Calculated properties

Calculations on adsorbed Si<sub>2</sub>H<sub>6</sub> reacting with adsorbed F to give adsorbed SiH<sub>3</sub>SiH<sub>2</sub> plus adsorbed HF on the ZrSi<sub>2</sub>(021) surface (axes c < a < b) terminated by Si with rev-vdW-DF2 (remark: not checked against measurements; a pose with a barely broken bond is lower) yield a surface reaction energy ΔE, each adsorbate in its own cell of 0.20 eV.